Calculated properties

* monoclinic Mn2Rh3Pt4 (C2/m): r²SCAN mean Bader effective charge QB of Mn 1.03 e, mean Bader effective charge QB of Rh -0.05 e, mean Bader effective charge QB of Pt -0.48 e
* orthorhombic Zr3Pd (Cmcm): r²SCAN mean Bader effective charge QB of Zr 0.64 e, mean Bader effective charge QB of Pd -1.93 e
* monoclinic CoAuTe4 (P2/m): r²SCAN+rVV10 mean Bader effective charge QB of Co 0.18 e, mean Bader effective charge QB of Au -0.28 e, mean Bader effective charge QB of Te 0.02 e
* K4Cr3Cl10 (I4/mmm): r²SCAN+U+rVV10 mean Bader effective charge QB of K 0.88 e, mean Bader effective charge QB of Cr 1.38 e, mean Bader effective charge QB of Cl -0.77 e